{"formula": "N₄OSiThY₂", "sg": "#36", "xc": "HSE06 hybrid DFT", "theoretical band gap [eV]": 2.96}
{"formula": "ordered In₀.₅Ga₀.₅As", "sg": "#112", "experiment": "In0.5Ga0.5As (alloy): band gap 0.8 eV (polycrystal, 100 K, direct, n = 5e16 to 2.5e18 cm-3, photoconductivity)", "xc": "r2SCAN meta-GGA", "theoretical band gap [eV]": 0.37}
{"formula": "Y3Pa3Ge2Si9", "sg": "Imm2", "xc": "r2SCAN meta-GGA", "theoretical band gap [eV]": 0.00}
{"formula": "Ag₂SnTe₄Zn", "sg": "#82", "xc": "HSE06+D3", "theoretical band gap [eV]": 1.01}
{"formula": "Nb₂Se₄Sr", "sg": "#57", "xc": "HSE06 hybrid DFT", "theoretical band gap [eV]": 1.08}
{"formula": "Ag₂MnO₆W", "sg": "#163", "xc": "HSE06+D3", "theoretical band gap [eV]": 2.74}
{"formula": "ordered K₀.₅Li₀.₅TaW₈Se₃S₁₅", "sg": "#164", "xc": "r2SCAN+rVV10", "theoretical band gap [eV]": 1.37}
{"formula": "As₂Cs₂₄Sn₇Te₂₃", "sg": "#1", "xc": "HSEsol", "theoretical band gap [eV]": 0.67}
{"formula": "Ba₂CsF₁₃LiN₃Th₄", "sg": "#65", "xc": "HSE06 hybrid DFT", "theoretical band gap [eV]": 4.09}
{"formula": "aluminum tantalate", "sg": "#109", "xc": "HSE06 hybrid DFT", "theoretical band gap [eV]": 4.35}
{"formula": "La₆O₂₀P₄Pb", "sg": "#2", "xc": "HSE06 hybrid DFT", "theoretical band gap [eV]": 5.78}
{"formula": "AcH₉Ho₂O₉", "sg": "#176", "xc": "r2SCAN meta-GGA", "remark": "4f levels left out", "theoretical band gap [eV]": 4.15}
{"formula": "F₂Ga₈O₁₁", "sg": "#12", "xc": "HSE06 hybrid DFT", "theoretical band gap [eV]": 2.10}
{"formula": "Cd₂GeS₄", "sg": "#121", "xc": "HSE06+D3", "theoretical band gap [eV]": 3.21}
{"formula": "Cl₃₁Dy₁₅I₁₆Mg₂", "sg": "#1", "xc": "optB86b-vdW", "remark": "4f levels left out", "theoretical band gap [eV]": 1.90}
{"formula": "AgBi₂O₁₀TaTe₂", "sg": "#2", "xc": "HSE06 hybrid DFT", "theoretical band gap [eV]": 3.72}
{"formula": "Al₂GaSe₃", "sg": "#12", "xc": "G0W0 with spin-orbit coupling", "theoretical band gap [eV]": 3.03}
{"formula": "LuGaZrSn4O13", "sg": "C2/m", "xc": "HSE06 hybrid DFT", "theoretical band gap [eV]": 3.66}
{"formula": "Mg₂S₃Se₅Sn₃", "sg": "#198", "xc": "HSE06 hybrid DFT", "theoretical band gap [eV]": 1.41}
{"formula": "La₇Ni₄Sb₃Te₆", "sg": "#157", "xc": "HSE06 hybrid DFT", "theoretical band gap [eV]": 0.77}
{"formula": "YNi5Si2", "sg": "Immm", "xc": "r2SCAN meta-GGA", "theoretical band gap [eV]": 0.00}
{"formula": "AgGaMg₃Te₅", "sg": "#20", "xc": "HSE06 hybrid DFT", "theoretical band gap [eV]": 2.23}
{"formula": "K₂S₄Se", "sg": "#81", "xc": "HSE06+D3", "theoretical band gap [eV]": 2.99}
{"formula": "Pb2Hf4O11", "sg": "P-1", "xc": "HSE06 hybrid DFT", "theoretical band gap [eV]": 2.27}
{"formula": "Lu2Te3", "sg": "R-3m", "xc": "HSE06 hybrid DFT", "theoretical band gap [eV]": 1.69}
{"formula": "Pt3Sc2Te3", "sg": "Imm2", "xc": "r2SCAN meta-GGA", "theoretical band gap [eV]": 0.00}
{"formula": "Th2S3F2", "sg": "Ia-3d", "xc": "HSE06 hybrid DFT", "theoretical band gap [eV]": 2.80}
{"formula": "tungsten trioxide", "sg": "#161", "experiment": "WO3 (P21/c): band gap 2.8 eV (approximate)", "xc": "r2SCAN meta-GGA", "theoretical band gap [eV]": 2.63}
{"formula": "BiK₃Na₉Nb₃O₁₆", "sg": "#160", "xc": "HSE06 hybrid DFT", "theoretical band gap [eV]": 4.02}
{"formula": "B₂O₁₁Si₄", "sg": "#1", "xc": "r2SCAN+rVV10", "theoretical band gap [eV]": 6.44}
{"formula": "B₂BeP₄Si", "sg": "#82", "xc": "r2SCAN meta-GGA", "theoretical band gap [eV]": 1.20}
{"formula": "Cd3In2Sn3O12", "sg": "P21/m", "xc": "HSE06 hybrid DFT", "theoretical band gap [eV]": 2.32}